First-principles data

| compound | symmetry | system | functional | remark | result | observed |
|---|---|---|---|---|---|---|
| Ce2LaO3 | P-3m1, trigonal | - | GGA-PBEsol | - | density of states within about 0.4 eV of the Fermi level 1.297 states/eV per atom | - |
| Mg8Te3SSe4 | R-3m, rhombohedral | - | GGA-PBEsol | - | bulk modulus 59 GPa | - |
| Ti4CN3 | R-3m | (11-20) surface, 6.0 Å film | GGA-PBEsol | - | work function 3.6 eV | - |
| GeSb2Se2Te2 | R3m | sheet, 2 layers | rSCAN | doubtful: the gap is so narrow that the bands may be crossed or inverted | theoretical smallest direct gap 0.240 eV | - |
| ThSb | Fm-3m | (001) surface, 18.9 Å film | r²SCAN | - | work function 3.4 eV | - |
| β-elemental tin(1 1 0) surface | - | t_film = 12.4 Å | MACE-MPA-0 (machine-learned potential) | - | surface energy 0.5 J/m2 | Sn (I41/amd): mean surface energy = 0.685 J/m² (at the melting point) |
| Na2AlInSi4O12 | C2, monoclinic | substitutional Li impurity at the Na site (site 2 of 2), on 1 of 4 sublattice sites | HSE06@PBE | - | theoretical widest gap near the Fermi level 6.043 eV; theoretical gap between filled and empty levels 6.043 eV | - |
| thortveitite (scandium pyrosilicate) | C2/m, monoclinic | substitutional Ti impurity at the Sc site, on 1 of 6 sublattice sites | GGA-PBEsol | - | net spin moment of the cell 0.999 μB; largest spin moment on one atom 0.825 μB | - |
| Hf2Si2SeS | P4mm, tetragonal | - | GGA-PBEsol | - | volume 17 Å³/atom | - |
| TlSe-type thallium indium telluride(1 0 0) surface | - | t_film = 12.6 Å | HSE06@PBE | - | theoretical smallest direct gap 1.306 eV | - |
| TeSe11 | C2, monoclinic | - | r2SCAN+D3(BJ) | - | hole mass (harmonic mean over directions) 0.364 m_e; highest zone-centre vibration of the computed cell 246.9 cm⁻¹; energy of mixing from Te and Se in the P3121 structure 2.587 meV/atom | - |
| hexagonal close-packed zinc metal(10-10) surface | - | t_film = 6.8 Å | RPBE | doubtful: it includes the strain energy of another functional's geometry | surface energy 0.4 J/m2 | Zn (P63/mmc): mean surface energy = 0.83 J/m² (at melting point) |
| Co5Ag2 | C2/m | - | MACE-MPA-0 (machine-learned potential) | - | volume 13 Å³/atom | - |
| GeSi3(11-20) surface | P3m1, trigonal | H-terminated 3.9 Å slab | LDA | - | ionization potential 5.7 eV | - |
| wolframite-type ScTaO4 | P2/c | - | r²SCAN | - | formation energy -3.5 eV/atom | - |
| lanthanum orthotantalate (LaTaO4) | C2/m, monoclinic | - | GGA-PBEsol | - | lattice constant a 13.95 Å; lattice constant b 3.998 Å; lattice constant c 7.372 Å; density 6.437 g/cm³; mean distance to the nearest neighbour 1.999 Å; β of the conventional cell 105.6 ° | - |